Calculated properties

Fe9Hf2Ge4Si2(0001) surface (No. 166) by DFT (r2SCAN) => work function φ 4.99 eV
tantalum nickel telluride TaNi2Te2 (No. 62), (001) face, without spin polarization by r2SCAN+rVV10 => work function φ 4.46 eV
intermetallic Cs2MgAu4(101) surface (No. 62) by DFT (r2SCAN) => work function φ 2.25 eV
Ti2MgCN2(01-14) surface (No. 164) by DFT (r2SCAN) => work function φ 3.87 eV
C11b NbSi2(001) surface by DFT (r2SCAN) => work function φ 4.20 eV [observed: NbSi2 (P6222): work function = 4.2 eV]
intermetallic TmFePd6(201) surface (No. 123) by DFT (r2SCAN) => work function φ 4.47 eV
cobalt palladium silicide CoPd5Si2 (No. 11), (010) face by DFT (r2SCAN) => work function φ 4.33 eV
ThMn4C4 (I4/m), (121) surface by DFT (r2SCAN) => work function φ 3.68 eV
niobium manganese cobalt silicide Nb4Mn6CoSi (No. 164), (0001) face, without spin polarization by DFT-PBEsol => work function φ 4.00 eV
CoFe4SiB2(310) surface (No. 140) by DFT (r2SCAN) => work function φ 4.61 eV
manganese phosphide Mn2P (No. 225), (331) face by DFT (r2SCAN) => work function φ 3.49 eV
intermetallic Mn3CoNi2(100) surface (No. 12) by DFT (r2SCAN) => work function φ 4.26 eV
chromium iridium oxide Cr2IrO6 (No. 136), (110) face by DFT (r2SCAN) => work function φ 6.13 eV
intermetallic V2CrAl(110) surface (No. 216) by DFT (r2SCAN) => work function φ 4.81 eV
Hf2ZrNi9 (P63/mmc), (10-10) surface, no spin by DFT (r2SCAN) => work function φ 4.20 eV
intermetallic Mn2Cu3Ga(02-21) surface (No. 166) by DFT (r2SCAN) => work function φ 4.36 eV
intermetallic FeCo5Ga6(100) surface (No. 71) by DFT (r2SCAN) => work function φ 4.74 eV
Ti2Mo2C3 (C2/m), (001) surface by DFT (r2SCAN) => work function φ 3.75 eV
intermetallic Ac5Rh2(100) surface (No. 15) by DFT (r2SCAN) => work function φ 2.45 eV
intermetallic LaHg2(11-22) surface (No. 191) by DFT (r2SCAN) => work function φ 3.30 eV
manganese beryllium boride Mn5BeB2 (No. 140), (310) face by DFT (r2SCAN) => work function φ 4.25 eV
intermetallic ScNi2Pd4(151) surface (No. 65) by DFT (r2SCAN) => work function φ 4.43 eV
LaTh3Co8 (P-4m2), (112) surface by DFT (r2SCAN) => work function φ 3.50 eV
gadolinium iron boride GdFe3B2 (No. 191), (10-11) face by DFT (r2SCAN) => work function φ 3.73 eV